Computed values

KGaSb4Si2Se12 in P-42c by HSE06 hybrid DFT -> theoretical band-gap energy 2.4 eV